We ran HSE06+D3 on BaZnBO₃ in R3̄m, #166 and found that its heat of formation is -2.37 eV atom⁻¹. When zinc indium sulfide in R3m, #160 is calculated with a calculation of effective masses (r2SCAN on HSE06+D3's structure, without spin-orbit coupling), the avg. m_h* is 0.83 m0, the conduction-band density of states effective mass is 0.18 m0, the lightest principal electron mass is 0.18 m0, the effective electron mass m_n* in the direction of largest mass is 0.20 m0, the energy separation to the next conduction band at the CBM is 0.58 eV and the DOS effective mass m_d* for holes is 2.23 m0. When Li₅Nd₉Ti₁₆O₄₈ in Pm, #6 is calculated with r²SCAN (remark: without LO-TO splitting), the highest optical phonon frequency at Γ is 847 cm⁻¹. Experiment gives CsPbCl3 (cubic perovskite, Pm-3m) a density of 4.168 g/cm³ (323 K, X-ray). We ran r2SCAN+rVV10 on cesium lead chloride in R3̄c, #167 and found that its density ρ is 4.26 g/cm³, its energy relative to competing phases is 15 meV/atom and its cohesive energy (E_coh) is 3.38 eV atom⁻¹. When CaFe2O4-type BaLa₂O₄ is calculated with r²SCAN, the ε_inf is 4.22, the lowest optical phonon frequency ω_opt(Γ) is 44 cm⁻¹, the highest Γ-point phonon frequency including LO–TO splitting is 549 cm⁻¹ and the average frequency ω_avg of the polar lattice vibrations is 112 cm⁻¹. We ran derived from perturbation theory for the dielectric response (r2SCAN) on MoTeO₆ in R3̄, #148 and found that its largest principal refractive index is 2.59 and its largest principal Born effective charge of Mo is 8.96 e. We ran r2SCAN+rVV10 on Cu₂WTe₄ in P4̄2m, #111 and found that its theoretical energy gap is 0.48 eV. When Ra2BeF6 in Fm-3m is calculated with HSE, the theoretical energy gap is 9.22 eV. When TcSeS in F-43m is calculated with r²SCAN, the ε_∞ (r2SCAN) is 17.08. We ran r²SCAN on KPb₂Br₅ in I4/mcm, #140 and found that its ε_∞ (r2SCAN) is 4.63. When UZr₃C₄ in I4/mmm, #139 is calculated with r²SCAN, the ρ(300 K) is 19.1 μΩ cm. When LaAc₂Bi₃Te₂ in I4/mmm, #139 is calculated with GGA-PBEsol, the heat of formation is -1.15 eV atom⁻¹. Measurements on TiO2 (Pbcn) find a density of 4.329 g/cm³ (TiO2 II (α-PbO2 type)). Measurements on TiO2 (rutile, P42/mnm) find a cohesive energy of 6.6 eV per atom. When α-PbO2-type titanium dioxide is calculated with r²SCAN, the density ρ is 4.33 g/cm³, the energy relative to competing phases is 8 meV/atom and the cohesive energy (E_coh) is 6.77 eV atom⁻¹. When TaNbS in P4/nmm, #129 (wavelength: 633, thickness: 10) is calculated with r2SCAN, from the optical spectrum, the plasma frequency ω_p of the free electrons is 3.39 eV. We ran HSE on Ca6Ti5GeO18 in P21 and found that its theoretical energy gap is 4.16 eV. When RbCaI₃ in R3̄, #148 is calculated with r2SCAN+rVV10, the modulus of elasticity in shear is 3.9 GPa and the elastic modulus (E) is 10.7 GPa.